Simulation summary

- ordered CdSiP1.5As0.5 (C2), substitutional Sn on the Si site (Sn_Si), doped with 12.5% tin: r²SCAN+D3(BJ)-ATM calculated widest gap in the density of states around E_F 1.519 eV, calculated HOMO-LUMO gap 1.519 eV
- CsPSSe2 (Immm), (110) facet, 11.4 Å thick layer: HISS electron affinity 2.87 eV
- GaAl2As2Sb (P1): DD-r²SCANH calculated widest gap in the density of states around E_F 0.981 eV, calculated HOMO-LUMO gap 0.981 eV
- TaCo2In (Fm-3m): PBEsol formation energy from the elements -0.14 eV atom⁻¹